Ba5Sr2 (space group R-3m), (11-20) slab, film 6.8 angstroms in thickness; PBEsol; E_surf: 0.4 J/m^2
Ba3LaO4 (space group I4/mmm), (100) slab, film 13.4 angstroms in thickness; PBEsol; E_surf: 0.4 J/m^2
PbSnSSe (space group R-3m), (10-10) surface, 3.6 Å film; WC (remark: doubtful: it includes the strain energy of another functional's geometry); E_surf: 0.5 J/m^2
LiAg3Cl4 (space group I-42m), (100) slab, film 5.8 angstroms in thickness; MACE-MPA-0+D3(BJ) (machine-learned potential); E_surf: 0.4 J/m^2
Sr2Pd2Zn3 (space group C2/m), (110) slab, film 11.4 angstroms in thickness; PBEsol; E_surf: 1.1 J/m^2
Ni2AgIn2 (space group P-3m1), (11-20) slab, film 8.6 angstroms in thickness; HISS (remark: doubtful: it includes the strain energy of another functional's geometry); E_surf: 1.1 J/m^2
GaAlBi2 (space group R3m), (11-20) surface, 4.5 Å film; N12 (remark: doubtful: it includes the strain energy of another functional's geometry); E_surf: 0.3 J/m^2
CoPtNi2 (space group P4mm), (110) surface, 5.5 Å film; PBEsol; E_surf: 2.5 J/m^2
MgRuNiAl (space group F-43m), (110) surface, 12.6 Å film; SevenNet-l3i5 (machine-learned potential); E_surf: 1.5 J/m^2
Fe2CoNi (space group R3m), (11-20) surface, 3.7 Å film; MACE-MPA-0 (machine-learned potential); E_surf: 2.3 J/m^2
Rh5Zn (space group P4/mmm), (101) slab, film 7.8 angstroms in thickness; r2SCAN+D3(BJ)-ATM; E_surf: 2.6 J/m^2
scheelite-type strontium chromate(VI), (001) slab, film 12.3 angstroms in thickness; HSE06; E_surf: 0.4 J/m^2